amorphous SiO2 slab terminated with OH at an areal density of 4.1 nm⁻², etch step (*O)2SiF2 + CH3F(g) → (*O)SiF3 + *OCH3 (CH3F breaking the Si-O back bond; once the site has reacted with 1 HF), Si site with initial bond lengths Si-F 1.57, 1.58 Å and Si-O 1.60, 1.61 Å, breaking the 1.61 Å bond, 1.45 nm² cell; r2SCAN+rVV10 (remark: this method missed its lab check on barriers; one patch of a glass that a learned potential made; one site of one small amorphous model; the surface is metastable, as it has a lower form); activation energy from the adsorbed state: 2.30 eV; ETS (relative to separated reactants): 1.89 eV; Ea (reverse): 2.38 eV; overall energy barrier (largest rise from any state to a later one): 2.30 eV
amorphous 2:3:1 indium-gallium-zinc oxide, O atom (bonded to 4 In; to 3 In without the defect; 3.99 Å from the defect) at interstitial H (charge -1; as H on metal; nearest metals In at 1.8 Å, In at 2.1 Å, Ga at 2.9 Å, In at 3.0 Å and Ga at 3.4 Å); r2SCAN (remark: not checked against measurements; a learned potential made the glass; usually not the lowest form at this charge; without the cell's charged background, about 0.2 eV higher per unit of positive charge; with the core hole its sign may differ); initial-state O 1s core-level binding energy shift relative to the O average in the defect-free film: -0.69 eV; initial-state O 1s core-level binding energy shift relative to the same atom in the defect-free structure: -0.51 eV
amorphous HfO2 surface with OH at an areal density of 6.7 nm⁻², C atom (bonded to H and 2 C) of intact adsorbed acetylacetone (enol), coverage = 0.84/nm2; HSE06 ΔSCF on r2SCAN+rVV10 geometries (remark: not checked against measurements; one small patch, and a learned potential made the glass); C 1s BE shift (ref. C bound to H and 2 C in Hacac vapor): -0.44 eV
fcc-Rh(111)/melt-quenched-Ti3SiN4/fcc-Rh(111) stack with a barrier of about 10 Å, lowest-energy sample out of 3 small ones, listed bottom-up, close-packed directions aligned, the two leads aligned; r2SCAN (remark: this method missed its lab check; a learned potential made the glass); lowest unrelaxed work of separation among the cuts: 3.71 J/m²; relaxed work of separation at the weakest unrelaxed cut: 3.48 J/m²; rigid work of adhesion of the bottom Rh/Ti3SiN4 interface: 4.37 J/m²; rigid work of separation between the Ti3SiN4 and the upper Rh: 4.96 J/m²
the gas-phase dissociative ionization e⁻ + ZrCl3(NCO) → ZrCl3 + NCO⁺ + 2 e⁻; PBE0-D3(BJ)//ωB97X-D3(BJ) (remark: not checked against measurements); thermodynamic threshold energy at 0 K: 16.72 eV
single adsorbed molybdenum atom on (111)-oriented iridium strained 1.5% in biaxial tension; r2SCAN+rVV10; nearest-neighbor Ir distance at the saddle point of the minimum-barrier hop: 2.27 Å; height above the topmost atom of the clean surface at the saddle point of the lowest-barrier hop: 1.68 Å; net Bader charge at the saddle point of the lowest-energy hopping path: 0.82 e; Hirshfeld spin moment (absolute value) of the diffusing adatom at the top of the lowest hopping barrier: 0.00 Bohr magnetons
amorphous InGaZnO4 quenched at 3 K/ps, O atom (bonded to 1 In, 1 Ga and 2 Zn; to 1 In, 1 Ga and 1 Zn without the defect; 3.58 Å from the defect) at an O vacancy holding one H (charge -1; as H on metal; the missing O was bonded to 2 In, 1 Ga and 1 Zn; nearest metals Zn at 1.7 Å, Ga at 1.7 Å, In at 2.0 Å, In at 2.3 Å and Zn at 3.2 Å); r2SCAN (remark: such values missed their lab check; a learned potential made the glass; it may ionize in a larger cell; metals trap two of the electrons, and in HSE06 such forms are almost never as stable as charge +1); C_Q(¹⁷O): -2.13 MHz; quadrupolar asymmetry: 0.39
gas-phase dissociation SiPh → Si + Ph; B2GP-PLYP-D3(BJ)//ωB97X-D3(BJ) (remark: not checked against measurements); ΔE_diss(0 K): 3.60 eV
SiHCl2(ads) → SiCl2(ads) + H(ads) on Si-terminated CoSi2(111); rev-vdW-DF2; breaking Si-H bond distance at the TS: 2.43 Å; abs(ν_imag) at the TS, rigid slab: 50 cm^-1; q_ads(TS), net Bader charge: -0.46 e; ZPE(TS) − ZPE(reactant state): -0.05 eV
amorphous 5:1:3 indium-gallium-zinc oxide, O atom (bonded to 3 In at 2.11 to 2.16 Å), defect-free quenched configuration #2; HSE06 on r2SCAN geometries (remark: such values missed their lab check; a learned potential made the glass); C_Q(¹⁷O): 4.06 MHz
cubic LiPdIn2 [Fm-3m, no. 225], crystal structure from r2SCAN; PBEsol; G/A (ballistic) across (001): 0.601 ×10¹⁵ S/m²; G/A (ballistic) across (110): 0.617 ×10¹⁵ S/m²; G/A (ballistic) across (111): 0.640 ×10¹⁵ S/m²
an interstitial H2 molecule in amorphous In-Zn oxide (In:Zn = 1:5); DD-PBE0 (remark: a learned potential made the glass; not checked against measurements); standard deviation over void-adjacent sites of the lowest single-step barrier for H2 dissociation into a metal-bound H and a hydroxyl in charge state 0: 0.22 eV; standard deviation of the lowest single-hop H2 migration barrier over void-adjacent sites in charge state 0: 0.15 eV
otherwise hydrogen-saturated 2×1 silicon (001) surface, band of the symmetric Ge-H stretch of GeH3 bonded to Si (one mode per cell) at the reacting site after the step Ge2H6(g) → GeH3* + GeH3* (at neighbouring atoms of two dimers in one row (bare Si and bare Ge)), 2.4 nm² per periodic cell; rev-vdW-DF2 (remark: the product may have lower forms); harmonic vibrational frequency: 2039 cm^-1
the reaction cyclo[C(CHCH)CHCHCHCHCH]* + O* → cyclo[C(CHCH)CCHCHCHCH]* + OH* on Ru(10-15); harmonic transition-state theory on rev-vdW-DF2 (remark: this method missed its lab check on barriers); log10 of the forward rate constant in s⁻¹ at 200 °C, per site at unit coverages: -2.4; log10 of the forward rate constant in s⁻¹ at 300 °C, per site at unit coverages: 0.4; log10 of the forward rate constant in s⁻¹ at 400 °C, per site at unit coverages: 2.3; base-10 logarithm of the per-site reverse rate constant in s⁻¹ at 300 °C and unit coverages: 2.1
clean W(110), ordered monolayer of the alkyne C6H10 (R-C≡CH → RCC* + ½ H2, R = butyl), 3.54 × 10¹⁴ molecules/cm², 1 per cell; rev-vdW-DF2 (remark: this kind of calculation missed its lab check; such changes were mostly too negative); work function shift relative to the uncoated surface: -1.10 eV
first transition state for Ga–As bond cleavage in Ga(OH)2(H2O)-AsH2 (GaAs cluster model) by H3PO4 in water, no further explicit waters, etchant at 1 mol/L, a path on which the metal first binds the new group; at this point: Ga-O forms; ωB97M-V/SMD//B3LYP-D4; Wiberg bond index of the Ga–As bond to the leaving group: 1.01; IAO atomic charge at the Ga centre: 1.06 e; charge of the departing As atom in the intrinsic atomic orbital basis: -0.06 e; Wiberg bond index (WBI) for the incipient Ga–O bond: 0.12